## cubic ZrO2 (Fm-3m, #225), under an applied pressure of 8 GPa
rigid-ion Morse (force field) results
lowest q = 0 optical phonon frequency ν_opt (minus sign if imaginary): 469.0 cm⁻¹

## ordered W0.5Mo0.5SSe (P3m1, #156)
SevenNet-l3i5+D3(BJ) (machine-learned potential) results
lowest q = 0 optical phonon frequency ν_opt (minus sign if imaginary): 20.95 cm⁻¹

## ordered Si0.5Sn0.5 (P-3m1, #164)
PET-MAD-S 1.6 (machine-learned potential) results
lowest q = 0 optical phonon frequency ν_opt (minus sign if imaginary): 55.87 cm⁻¹

## Sb3GaSe4Te2, 2D form, ε_biax = +6% in plane
GGA-PBE results
lowest q = 0 optical phonon frequency ν_opt (minus sign if imaginary): 26.13 cm⁻¹